First-principles data

formula	system	theory	remark	core-level Ta 4f7/2 binding-energy shift (relative to the substrate's own line) [eV]	initial-state part of the Ta 4f7/2 shift (relative to the substrate's own line) [eV]	final-state (screening) part of the Ta 4f7/2 shift (relative to the substrate's own line) [eV]
distorted, bare (100) slab of cubic TaN	surface Ta atom (bonded to 5 N, and to O of the adsorbate; 0.7 Å below the adsorbate-free surface's top heavy atom; one of 2 alike) beside intact adsorbed acetylacetone (enol), areal coverage of 0.65 per square nanometer	r2SCAN ΔSCF on r2SCAN+rVV10 geometries	its lab check passed, but had no case like this; the thin slab distorts; the surface is metastable, as it has a lower form; the slab is probably too thin, so it may be 0.4 eV off; at best metastable, as a reacted form is lower	0.10	0.02	0.08